First-principles data

Ag2PbSiS2Se2 (space group C2) by DFT (PBEsol) -> ρ_calc 6.128 g/cc, average nearest-neighbour interatomic distance 2.361 Å, cell length a 10.37 Å, unit-cell edge length b 6.709 Å, unit-cell edge length c 6.697 Å, conventional unit-cell parameter β 128.5 °
Be2Cd2STe3 (space group P-4m2) by r2SCAN meta-GGA -> ε(0) 21.4
ordered Sn0.125Si0.875 (space group P-4m2), -0.5% biaxial strain in the (001) plane by GFN1-xTB (tight binding) -> total energy per atom referenced to zero strain 0.449 meV per atom, average in-plane normal stress (+ tensile, − compressive) -0.593 GPa
ScV2Al4 (space group I4/mmm) by DFT (PBEsol) -> resistivity ρ at 300 K 23.2 μΩ·cm
Tl2Ga2AlSb5 (space group R3m) by DFT (PBEsol) -> atomic volume 31.8 A^3/atom
ZnSbSe (space group Pmn21) by rev-vdW-DF2 -> formation energy -0.15 eV per atom
ordered Sr0.75Ca0.25Br2 (space group I4/mmm) by DFT (PBEsol) -> elastic stiffness coefficient c33 67.00 GPa, elastic stiffness coefficient c44 5.42 GPa, Poisson's ratio (Voigt–Reuss–Hill average) 0.355, isotropic aggregate VP 3.358 km/s, aggregate shear-wave velocity VS 1.590 km/s, Debye temperature from elastic wave velocities 168.4 K
Ga2SiTe (space group I-42d), +2% uniaxial strain along [001], other dimensions held by DFT (PBEsol) (remark: doubtful) -> ε(0) 17.4